First-principles data

According to LAK on r2SCAN geometries, SnO2 (P42/mnm) with S on 1.04% of the O sites (5.7×10²⁰ cm⁻³) (periodic array of neutral dopants, at the undoped r2SCAN lattice, site symmetry m, no spin-orbit coupling) (remark: the same calculation in HSE06 missed its lab check; another form is close in energy, and other methods may prefer it; other states lie between the host-like edges) has a computed ΔEg on doping (host-like band edges) of 0.109 eV.

At the DFT-r2SCAN level, heavily Tl-doped 4H-SiC (P6_3mc) with 2.78% substitution on the C sublattice (1.3×10²¹ cm⁻³) (ordered neutral h-site dopants, 4 Si neighbors, undoped-host lattice (r2SCAN), site sym. 3m, w/o SOC) (remark: not checked against measurements; another form is close in energy, and other methods may prefer it) shows a computed ΔEg on doping (host-like band edges) of 0.199 eV.

At the HSE06 on r2SCAN geometries level, InP (F-43m) with Y on 3.12% of the In sites (6.1×10²⁰ cm⁻³) (periodic array of neutral dopants, at the undoped r2SCAN+rVV10 lattice, no spin-orbit coupling) (remark: this method missed its lab check) shows a computed ΔEg on doping (host-like band edges) of 0.117 eV.

At the TASK on r2SCAN geometries level, wurtzite CdS (P63mc) with an Ga-for-Cd substitution level of 2.78%, 5.5×10²⁰ per cm³ (without spin-orbit coupling, r2SCAN+rVV10 cell size and shape kept as before doping, periodically spaced neutral dopants) (remark: the same calculation in HSE06 missed its lab check) shows a computed ΔEg on doping (host-like band edges) of -0.118 eV.

According to TASK on r2SCAN geometries, InAs (F-43m) with Tl on 1.56% of the In sites (2.8×10²⁰ cm⁻³) (periodic array of neutral dopants, at the undoped r2SCAN+rVV10 lattice, no spin-orbit coupling) (remark: the same calculation in HSE06 missed its lab check) has a computed ΔEg on doping (host-like band edges) of -0.038 eV.

At the HSE06 on r2SCAN geometries level, Si3Ge in the P-4m2 structure with 2.08% substitution of Si by V (7.5×10²⁰ cm⁻³) (long-range-ordered alloy, q = 0 dopant with periodic images, nearest neighbors 2 Si and 2 Ge, r2SCAN lattice of the undoped host, site point group mm2, no SOC) (remark: not checked against measurements; another form is close in energy, and other methods may prefer it; other states lie between the host-like edges) shows a computed ΔEg on doping (host-like band edges) of 0.227 eV and an energy separation of filled and empty bands in the doped crystal at the calculated k-points of 0.818 eV.

According to LAK on r2SCAN geometries, F-43m InP containing 3.1×10²⁰ cm⁻³ of N_P defects (1.56% of P sites) (without spin-orbit coupling, r2SCAN+rVV10 cell size and shape kept as before doping, periodically spaced neutral dopants) (remark: the same calculation in HSE06 missed its lab check) has a computed ΔEg on doping (host-like band edges) of -0.350 eV.

According to DFT-r2SCAN, Ta-doped InGaZnO4 (R3m, 6.25% of Zn sites, 7.7×10²⁰ cm⁻³) (ordered uncharged dopants of point symmetry m, crystal with separate gallium and zinc layers, r2SCAN-optimized lattice of the undoped material, spin-orbit effects ignored) (remark: the same calculation in HSE06 missed its lab check) has a computed ΔEg on doping (host-like band edges) of -0.007 eV.

At the HSE06 on r2SCAN geometries level, anatase TiO2 (I41/amd) containing 1.8×10²¹ cm⁻³ substitutional Sb on Ti sites (6.25% site fraction) (periodic dopants in the neutral charge state, lattice vectors of the r2SCAN-relaxed undoped host, spin-orbit effects omitted) (remark: this method missed its lab check) shows a computed ΔEg on doping (host-like band edges) of 0.097 eV.

At the DFT-r2SCAN level, cubic ZnS (F-43m) with a 6.25% Cl fraction on the S sublattice (1.6×10²¹ cm⁻³) (periodic dopants in the neutral charge state, lattice vectors of the r2SCAN-relaxed undoped host, spin-orbit effects omitted) (remark: the same calculation in HSE06 missed its lab check) shows a computed ΔEg on doping (host-like band edges) of -0.040 eV.

According to TASK on r2SCAN geometries, F-43m CdTe containing 2.3×10²⁰ cm⁻³ of I_Te defects (1.56% of Te sites) (without spin-orbit coupling, r2SCAN+rVV10 cell size and shape kept as before doping, periodically spaced neutral dopants) (remark: the same calculation in HSE06 missed its lab check) has a computed ΔEg on doping (host-like band edges) of -0.015 eV.

According to LAK on r2SCAN geometries, substitutionally H-doped Zn2SnO4 (P4122) (6.25% of O sites, 3.1×10²¹ cm⁻³) (periodic array of neutral dopants, site beside 3 Zn and 1 Sn, at the undoped r2SCAN lattice, site symmetry 1, no SOC) (remark: not checked against measurements; its carriers are neither clearly free nor bound) has a computed ΔEg on doping (host-like band edges) of 0.467 eV.

According to TASK on r2SCAN geometries, InN:Ge (P6₃mc) with [Ge] = 8.9×10²⁰ cm⁻³ (2.78% of In sites) (periodic dopants in the neutral charge state, lattice vectors of the r2SCAN-relaxed undoped host, spin-orbit effects omitted) (remark: the same calculation in HSE06 missed its lab check) has a computed ΔEg on doping (host-like band edges) of -0.071 eV.

At the TASK on r2SCAN geometries level, Sn-doped rutile GeO2 (P42/mnm) with 6.25% of the Ge sites substituted (2.2×10²¹ cm⁻³) (periodic dopants in the neutral charge state, lattice vectors of the r2SCAN-relaxed undoped host, spin-orbit effects omitted) (remark: the same calculation in HSE06 missed its lab check) shows a computed ΔEg on doping (host-like band edges) of 0.146 eV.

At the LAK on r2SCAN geometries level, anatase TiO2 (I41/amd) containing 1.8×10²¹ cm⁻³ substitutional Zr on Ti sites (6.25% site fraction) (periodic dopants in the neutral charge state, lattice vectors of the r2SCAN-relaxed undoped host, spin-orbit effects omitted) (remark: the same calculation in HSE06 missed its lab check) shows a computed ΔEg on doping (host-like band edges) of 0.056 eV.

At the TASK on r2SCAN geometries level, Mo-doped rutile GeO2 (P42/mnm) with 6.25% of the Ge sites substituted (2.2×10²¹ cm⁻³) (periodic dopants in the neutral charge state, lattice vectors of the r2SCAN-relaxed undoped host, spin-orbit effects omitted) (remark: not checked against measurements; other states lie between the host-like edges) shows a computed ΔEg on doping (host-like band edges) of 0.309 eV.

According to HSE06 on r2SCAN geometries, bulk AlAs (F-43m) in which Mg substitutes for 6.25% of the Al (N_Mg = 1.4×10²¹ cm⁻³) (periodic dopants in the neutral charge state, lattice vectors of the r2SCAN-relaxed undoped host, spin-orbit effects omitted) (remark: this method missed its lab check) has a computed ΔEg on doping (host-like band edges) of -0.042 eV.

According to TASK on r2SCAN geometries, bulk InAs (F-43m) in which Sn substitutes for 6.25% of the As (N_Sn = 1.1×10²¹ cm⁻³) (without spin-orbit coupling, r2SCAN+rVV10 cell size and shape kept as before doping, periodically spaced neutral dopants) (remark: the same calculation in HSE06 missed its lab check) has a computed ΔEg on doping (host-like band edges) of -0.140 eV.

According to TASK on r2SCAN geometries, cubic diamond (Fd-3m) with 0.781% substitution of C by Sb (dopant density 1.4×10²¹ cm⁻³) (periodic dopants in the neutral charge state, lattice vectors of the r2SCAN-relaxed undoped host, spin-orbit effects omitted) (remark: the same calculation in HSE06 missed its lab check) has a computed ΔEg on doping (host-like band edges) of -0.178 eV.

According to TASK on r2SCAN geometries, AlN:Y (P63mc, [Y] = 1.3×10²¹ cm⁻³, 2.78% of Al sites) (periodic dopants in the neutral charge state, lattice vectors of the r2SCAN-relaxed undoped host, spin-orbit effects omitted) (remark: the same calculation in HSE06 missed its lab check; other states lie between the host-like edges) has a computed ΔEg on doping (host-like band edges) of 0.005 eV.